* TiOsRuSi (F-43m): RPA@r²SCAN energy of mixing from TiRu2Si and TiOs2Si in the Fm-3m structure -12.35 meV/atom